At the the study of adsorption in HSE06+D4 (starting from r2SCAN's structures) level, the (11-22) face of Ca6RhCu5As6 (calcium rhodium copper arsenide) (P-62m) shows a ΔE_C* (HSE06+D4) of 2.87 eV. According to the study of adsorption in HSE06+D4 (starting from r2SCAN's structures), the (0001) surface of Sc3Mg2Mo6In4C6 (P-3c1) has a ΔE_C* (HSE06+D4) of 4.04 eV, a ΔE_O* (HSE06+D4) of 0.11 eV and an E_ads(C) − E_ads(O) (HSE06+D4) of 3.93 eV. At the the study of adsorption in HSE06+D4 (starting from r2SCAN's structures) level, a (100)-oriented B2C2Mg surface (Pnnm) shows a ΔE_C* (HSE06+D4) of 4.52 eV. According to the study of adsorption in HSE06+D4 (starting from r2SCAN+rVV10's structures), the (001) face of Sc11Ni8Bi11 intermetallic (C2) has a ΔE_C* (HSE06+D4) of 2.67 eV.